DFT-r2SCAN run on monoclinic samarium(III) oxide finished: constant-volume specific heat (Cv, 298 K) = 0.298 J/g·K
DFT-r2SCAN run on iridium trifluoride (No. 167), at a temperature of 600 K finished: cutoff frequency for 50% of the phonon heat transport = 71 cm^-1, cutoff frequency for 90% of the phonon heat transport = 134 cm^-1
DFT-r2SCAN run on Co2Si-type dinickel germanide, at a temperature of 600 K finished: Λ_median of heat-carrying phonons = 2.4 nm, median heat-carrier speed = 2.1 km s⁻¹, median phonon lifetime (heat-carrying modes) = 1.1 ps
DFT-r2SCAN run on Y5Ni2Bi (No. 140) finished: average on-site force constant of Y = 73 N/m, average on-site force constant of Ni = 53 N/m, average on-site force constant of Bi = 83 N/m
r2SCAN + spin-orbit coupling run on SrCaYBiO6 (No. 2), hole transport finished: absolute Seebeck coefficient S(T = 300 K) at doping level N = 1e+18 cm⁻³ = 740 μV K⁻¹, absolute Seebeck coefficient S(T = 300 K) at doping level N = 1e+19 cm⁻³ = 541 μV K⁻¹, absolute Seebeck coefficient S(T = 300 K) at doping level N = 1e+20 cm⁻³ = 344 μV K⁻¹, absolute Seebeck coefficient S(T = 300 K) at doping level N = 1e+21 cm⁻³ = 158 μV K⁻¹
r2SCAN + spin-orbit coupling run on Ba3In2O5Se (No. 123) (remark: The undoped crystal's own electrons and holes change the coefficient by 10 μV/K or more up to 10¹⁹ per cm³ at 900 K, and the second set's often at heavier doping and lower temperature too. Those values hang on the gap, and on giving electrons and holes the same relaxation time. r2SCAN usually makes a gap too narrow. HSE06 gives these bands a gap of 1.31 eV) finished: intrinsic S at T = 600 K (DOS scattering model) = -680 μV K⁻¹, intrinsic S at T = 900 K (DOS scattering model) = -462 μV K⁻¹
r2SCAN+rVV10 run on Cd3SeS2 (No. 43) finished: constant-volume specific heat (Cv, 298 K) = 0.293 J/g·K
DFT-r2SCAN run on LaWBO6 (No. 4) finished: single-crystal elastic constant C11 = 179 GPa, single-crystal elastic constant C12 = 87.4 GPa, single-crystal elastic constant C13 = 87.9 GPa, single-crystal elastic constant C22 = 163 GPa, single-crystal elastic constant C23 = 78.9 GPa, single-crystal elastic constant C33 = 173 GPa
DFT-r2SCAN run on α-beryllium hydride (No. 72), at a temperature of 300 K finished: lattice thermal conductivity = 15 W/mK, isotopically pure lattice thermal conductivity = 15 W/mK, lattice thermal conductivity at a grain size of 100 nm = 11 W/mK, thermal diffusivity α (lattice only) = 7.4 mm²/s, volumetric heat capacity at constant volume = 2.05 MJ/(m³ K), C_v-weighted anharmonic phonon linewidth as % of frequency = 2.5
r2SCAN+U run on weberite-type Ag2NiCrF7 (No. 74) finished: average on-site force constant of Ag = 57 N/m, average on-site force constant of Ni = 229 N/m, average on-site force constant of Cr = 449 N/m, average on-site force constant of F = 121 N/m
DFT-r2SCAN run on Cu2Ga2Se3S (No. 5) finished: band center of the strongest IR absorption = 327 cm^-1, integrated molar absorption coefficient of the strongest IR band = 393 km/mol, infrared intensity sum = 1446 km/mol, frequency of the highest polar LO mode = 349 cm^-1
r2SCAN+rVV10 and r2SCAN run on LiTcO4·3H2O (No. 186) (remark: signs depend on the cell's orientation) finished: piezoelectric modulus e15 = -0.02 C/m2, piezoelectric modulus e31 = 0.05 C/m2, piezoelectric modulus e33 = 0.04 C/m2